Computed values

| Formula | Symmetry | Case | Theory | Remark | Result | experimental value |
|---|---|---|---|---|---|---|
| BaGeF<sub>4</sub> | P4/mmm, #123 | - | MS1 | - | volume 16.7 Å³/atom | - |
| NbMo<sub>4</sub>Pt<sub>2</sub>Al intermetallic | P-4m2, #115 | - | r²SCAN | - | density of states within about 0.2 eV of the Fermi level 0.780 states/eV per atom | - |
| B2NAs | Pmn21 | - | HSE06 | - | computed band gap 0.50 eV | - |
| HgAl2PbBr4 | C2/m | - | PET-OMat-S (machine-learned potential) | without LO-TO splitting | top optical phonon 281 cm-1 | - |
| SrNiAuGa | R3m | - | HSE03 | - | lowest optical phonon at the zone centre (negative if imaginary) 72.64 cm⁻¹ | - |
| Ba2InO4 | I4/mmm | - | r²SCAN | - | volume 16.9 Å³/atom | - |
| strontium copper bismuth fluoride (SrCuBiF) | P4/nmm, #129 | - | PBEsol | without LO-TO splitting | top optical phonon 300 cm-1 | - |
| lithium yttrium telluride (LiYTe<sub>2</sub>) | R-3m, #166 | - | PET-MAD-S 1.6 (machine-learned potential) | - | shear modulus (Hill average) 19.87 GPa; Young's modulus (Hill average) 49.76 GPa; elastic constant C11 72.24 GPa; elastic constant C12 18.88 GPa; elastic constant C13 17.36 GPa; elastic constant C33 52.97 GPa | - |
| SrMg2Pt | R3m | - | r²SCAN+SOC | - | energy of formation -0.52 eV/atom | - |
| Y<sub>3</sub>Rh<sub>2</sub>Ag intermetallic | P4/mmm, #123 | biaxial ε<sub>∥</sub> = -0.75%, (001) plane | HSE06 | - | lowest optical phonon at the zone centre (negative if imaginary) 60.99 cm⁻¹ | - |
| MgGeZn<sub>2</sub>SO<sub>3</sub> | Pmm2, #25 | - | HSE06 | - | computed band gap 3.25 eV | - |
| Cd<sub>2</sub>MgSeTe<sub>2</sub> | P3m1, #156 | - | PBEsol | doubtful | mean electronic relative permittivity 7.631; long-wavelength refractive index (mean over directions) 2.762 | - |
| lithium copper titanium telluride (LiCu<sub>3</sub>TiTe<sub>4</sub>) | P-43m, #215 | - | PBEsol | without LO-TO splitting | top optical phonon 341 cm-1 | - |
| Mo<sub>2</sub>W<sub>2</sub>Ge<sub>3</sub>Si<sub>5</sub> | P4mm, #99 | - | SevenNet-l3i5 (machine-learned potential) | - | shear modulus (Hill average) 93.88 GPa; Young's modulus (Hill average) 246.4 GPa; elastic constant C11 368.0 GPa; elastic constant C12 156.6 GPa; elastic constant C13 104.8 GPa; elastic constant C33 511.8 GPa | - |
| LaMgNS | P4/mmm, #123 | - | r²SCAN | - | energy of formation -1.46 eV/atom | - |
| CaAl2B2O7 | R32 | - | SCAN | doubtful | hole mass (harmonic mean over directions) 4.447 m_e | - |
| B2BrI5 | Pm | at 8 GPa | r²SCAN+D3(BJ) | - | volume 26.5 Å³/atom | - |
| Zr<sub>2</sub>ZnIn intermetallic | I4/mmm, #139 | - | LDA | - | energy of formation -0.35 eV/atom | - |
| Ti<sub>5</sub>WGa<sub>2</sub> intermetallic | I4/mmm, #139 | - | PET-OMat-S (machine-learned potential) | - | lowest optical phonon at the zone centre (negative if imaginary) 99.69 cm⁻¹ | - |
| aluminum tin telluride (AlSnTe<sub>3</sub>) | P-31m, #162 | - | LDA | - | hole mass (harmonic mean over directions) 0.451 m_e; shear modulus (Hill average) 9.50 GPa; Young's modulus (Hill average) 25.60 GPa; elastic constant C11 87.57 GPa; elastic constant C12 29.15 GPa | - |
| Ga<sub>4</sub>NAs<sub>2</sub>P | P3m1, #156 | - | PBEsol | - | density of states within about 0.2 eV of the Fermi level 0.077 states/eV per atom | - |
| InGa3P2As2 | P3m1 | at 4 GPa | LDA | - | computed band gap 0.65 eV | - |
| Ba2MnZn2As2O2 | I4/mmm | - | PET-OMat-S (machine-learned potential) | - | volume 20.2 Å³/atom | - |
| Al<sub>4</sub>N<sub>3</sub>As | Cm, #8 | - | SOGGA11 | - | computed band gap 0.00 eV | - |
| KAgZnSeS | P-1 | - | PET-MAD-S 1.6 (machine-learned potential) | without LO-TO splitting | top optical phonon 314 cm-1 | - |
| monoclinic silver carbonate | - | - | HSE06 | without LO-TO splitting | top optical phonon 1560 cm-1 | - |
| MgHg2Se3 | P63mc | - | r²SCAN | doubtful: the gap is so narrow that the bands may be inverted | hole mass (harmonic mean over directions) 0.084 m_e | - |
| ZrSi<sub>3</sub>C<sub>4</sub> | P-4m2, #115 | - | r²SCAN | - | energy of formation -0.17 eV/atom | - |
| fcc silver | - | biaxial ε<sub>∥</sub> = +3%, (111) plane | HSE06 | - | computed band gap 0.00 eV | unstrained Ag (Fm-3m): band gap = 0 eV (a metal, no gap) |
| palladium nickel silicide (PdNi<sub>3</sub>Si<sub>2</sub>) | P4mm, #99 | - | MACE-MPA-0 (machine-learned potential) | - | elastic constant C44 50.70 GPa; Poisson's ratio (Hill average) 0.381; longitudinal speed of sound in a polycrystal 5.589 km/s; transverse speed of sound in a polycrystal 2.449 km/s; elastic Debye temperature 358.1 K | - |
| strontium yttrium scandium telluride (SrYScTe<sub>4</sub>) | P2/m, #10 | biaxial ε<sub>∥</sub> = +2.4%, (001) plane | PET-OMAD-S (machine-learned potential) | - | lowest optical phonon at the zone centre (negative if imaginary) 44.90 cm⁻¹ | - |
| Ba<sub>2</sub>Ag<sub>3</sub>Ga intermetallic | Pmm2, #25 | - | HSE12 | without LO-TO splitting | top optical phonon 158 cm-1 | - |